Calculated properties

With rev-vdW-DF2//r2SCAN+rVV10, we obtain for the reaction SiH2(g) + H* → SiH3* (insertion in a surface bond) at a surface Si atom on Si(001)-(2×1)-H surface with the in-plane lattice strained +3.0% from its unstrained value (2.51 nm² surface cell) (remark: not checked against measurements; a structure isn't fully relaxed) a product energy referenced to the separated reactants of -2.75 eV.
With rev-vdW-DF2, we obtain for the CHNC* → CH* + CN* reaction on nickel-terminated δ-Ni2Si(100) (axes b < a < c) (remark: not checked against measurements) a surface reaction energy ΔE, each adsorbate in its own cell of -0.50 eV.
With rev-vdW-DF2//r2SCAN+rVV10, we obtain for the reaction [S]* + AlMe2(OiPr) → Me* + [S]AlMe(OiPr)* (AlMe2(OiPr) = isopropoxodimethylaluminium) at a full inhibitor layer of butanethiol (bound by BuSH → C4H9* + S* + ½ H2; 2.7 per nm²) on clean tungsten (110) surface (1.48 nm² supercell) (remark: not checked against measurements; the separated products may be too high) an energy of the separated products relative to the separated reactants of 4.05 eV.
Calculations on the reaction AlH(CH3)2(a) → Al(CH3)2(a) + H(a) on Al-terminated γ-TiAl(110) with optB88-vdW//rev-vdW-DF2 (remark: this method puts whole depositions too far uphill) yield a surface reaction energy ΔE, each adsorbate in its own cell of -0.24 eV.
With optB88-vdW//r2SCAN+rVV10, we obtain for the reaction Mo(NMe2)4 → Mo(NMe2)3* + NMe2* (Mo(NMe2)4 = tetrakis(dimethylamido)molybdenum) on pristine C54-TiSi2(001) (1.57 nm² supercell) (remark: not checked against measurements; a structure isn't fully relaxed; other bonds change too; the slab has a lower form) a reaction energy to the adsorbed products relative to the separated reactants (annealed surface) of -3.87 eV.
With RPBE//rev-vdW-DF2, we obtain for the reaction C2H4* + O* → CH2CH* + OH* on Ru(0001) (remark: not checked against measurements) a surface reaction energy ΔE, each adsorbate in its own cell of 0.38 eV.
With rev-vdW-DF2//r2SCAN+rVV10, we obtain for the reaction MoCl5 → MoCl4* + Cl* at a full inhibitor layer of methanethiol (bound by MeSH → CH3S* + ½ H2; 7.8 per nm²), less one molecule per cell, on clean molybdenum (110) surface (1.54 nm² supercell) (remark: not checked against measurements; the inhibitors move aside, over an unknown barrier) a ΔE_r for forming the adsorbed products from the non-interacting reactants of -1.38 eV.
With rev-vdW-DF2, we obtain for the reaction Al(C2H5)* → Al* + C2H5* on Al-terminated θ-CuAl2(001) (remark: this method puts whole depositions too far uphill) a surface reaction energy ΔE, each adsorbate in its own cell of -0.21 eV.
Calculations on the reaction Cl* + H* → HCl(g) (recombinative desorption) at the two atoms of one dimer (Si-Cl and Ge-H) on otherwise clean Si0.75Ge0.25(001)-2×1, strained to the lattice of Si (−1.0%) (2.36 nm² cell) with HSE06-D3(BJ)//r2SCAN+rVV10 (remark: not checked against measurements; one random arrangement of the alloy) yield a net reaction energy to the desorbed, separated products of 2.38 eV, an energy of reaction to the adsorbed products (desorption not included) of 2.03 eV and a desorption energy of the gaseous product of 0.35 eV.
Calculations on H2O2(a) → 2 OH(a) over Ir(111) with rev-vdW-DF2 (remark: not checked against measurements) yield a surface reaction energy ΔE, each adsorbate in its own cell of -2.38 eV.
Calculations on the reaction Ti-O + H2O → Ti-OH + H-O of one molecule with one Ti-O bond in vitreous TiO2 (one scissile bond of 1.88 Å selected for a low-lying transition state, with 5 O around the target Ti and 3 Ti around the leaving O, whose other bonds are at 101° and 127° to it) with r2SCAN+rVV10 (remark: this method missed its lab check on reaction energies; a learned potential made the glass; other bonds change too; the search is unsure in glasses with a metal; the attacked bond doesn't fully break) yield a ΔE_r with respect to the isolated gas molecule and the empty glass host (exothermic if < 0) of -0.62 eV.
Calculations on the reaction MoH2Cp2* → MoH2(Cp)* + (Cp)* on Si-terminated hexagonal MoSi2(10-11) with RPBE//rev-vdW-DF2 (remark: this method puts whole depositions too far uphill) yield a surface reaction energy ΔE, each adsorbate in its own cell of -1.36 eV.